When SiCl2 adsorbed on Mo(111) is calculated with rev-vdW-DF2 (remark: this method missed its lab check on binding energies; some starts fell apart, so it may be short-lived), the Gibbs adsorption energy within the harmonic approximation at 200 °C and 10 Pa is -2.13 eV, the Gibbs adsorption energy within the harmonic approximation at 300 °C and 10 Pa is -1.88 eV and the Gibbs adsorption energy within the harmonic approximation at 400 °C and 10 Pa is -1.63 eV.